When tetrakis(dimethylamido)hafnium adsorbed on a full inhibitor layer of FC6H4NH2 (bound by FC6H4NH2 + OH* → C6H5NF* + H2O; 3.3 per nm²) on a-HfO2 (6.7 OH/nm²) (at a gas pressure of 10 Pa, in a 1.19 nm² simulation cell) is calculated with transition-state theory on optB88-vdW//r2SCAN+rVV10 (remark: not checked against measurements; one patch of a glass that a learned potential made; with estimated vibrations), the log10 of the equilibrium site occupancy (fraction of sites) by the intact molecule at 250 °C, neglecting reactions is -5.2.